Calculated properties

Within PBE0-D3(BJ), gaseous CH2CNCCH is found to have a shortest C-H distance of 1.060 Å, a longest C-H distance of 1.08 Å, a shortest C-C distance of 1.200 Å, a longest C-C distance of 1.30 Å, a shortest C-N distance of 1.220 Å and a longest C-N distance of 1.33 Å.